First-principles data

r²SCAN+rVV10 gives a Si atom (in Br3Si; bonded to 3 Br, and to O of the surface) of reacted SiBr4 (split into Br3Si (on O and Zr) and Br (on Zr)) on bare m-ZrO2(-111) surface (at a coverage of 0.75/nm²) (remark: other products may be lower) a shortest bond length Si-Br of 2.18 Å, a longest bond length Si-Br of 2.23 Å, a bond length Si-O (to the surface) of 1.59 Å and a height above the adsorbate-free surface's top heavy atom of 1.7 Å.